{"compound": "PuGdBa₂O₆", "space_group": "Fm3̄m", "method": "DFT-r2SCAN", "magnetic moment [μB per atom]": 0.00}
{"compound": "La4IrAg2", "space_group": "C2/m", "method": "DFT-r2SCAN", "magnetic moment [μB per atom]": 0.00}
{"compound": "Ba6Pd2I3Cl", "space_group": "C2/m", "method": "r2SCAN+rVV10", "magnetic moment [μB per atom]": 0.00}
{"compound": "In2CrSnBr6", "space_group": "P-1", "method": "r2SCAN+U+rVV10", "magnetic moment [μB per atom]": 0.40}
{"compound": "covellite CuS", "space_group": "P63/mmc", "method": "HSEsol", "magnetic moment [μB per atom]": 0.00}
{"compound": "Ta₆LiO₁₅", "space_group": "Pmc2₁", "method": "DFT-r2SCAN", "magnetic moment [μB per atom]": 0.00}
{"compound": "Fe₂Rb₂Br₇", "space_group": "P1", "method": "r2SCAN+U+rVV10", "magnetic moment [μB per atom]": 0.00}
{"compound": "Na3Ce3US8", "space_group": "R-3m", "method": "r2SCAN+rVV10", "magnetic moment [μB per atom]": 0.33}
{"compound": "AuBa₈N₂", "space_group": "C2/c", "method": "r2SCAN+rVV10", "magnetic moment [μB per atom]": 0.00}
{"compound": "ReHg₂Br₈", "space_group": "C2/m", "method": "r2SCAN+rVV10", "magnetic moment [μB per atom]": 0.00}
{"compound": "TiZrC", "space_group": "Pmmn", "method": "DFT-r2SCAN", "magnetic moment [μB per atom]": 0.00}
{"compound": "KNa(O2)2", "space_group": "P2/c", "method": "DFT-r2SCAN", "magnetic moment [μB per atom]": 0.00}
{"compound": "zircon-type YbPO₄", "method": "DFT-r2SCAN", "magnetic moment [μB per atom]": 0.17}
{"compound": "FeBaRbH₆", "space_group": "F4̄3m", "method": "DFT-r2SCAN", "magnetic moment [μB per atom]": 0.11}
{"compound": "NbPt", "space_group": "Pmma", "method": "DFT-r2SCAN", "magnetic moment [μB per atom]": 0.00}
{"compound": "RuSrB", "space_group": "P4/nmm", "method": "r2SCAN+rVV10", "magnetic moment [μB per atom]": 0.00}